Simulation summary

When SiCl2OC(CH3)(CHC(CH3)(O)) adsorbed on Co/Si-terminated CoSi2(110) is calculated with RPBE//rev-vdW-DF2 (remark: the same calculation in rev-vdW-DF2 missed its lab check), the formation energy relative to CH$_{4}$(g), H$_{2}$O(g), SiH$_{4}$(g), HCl(g) and H$_{2}$(g) is 4.26 eV.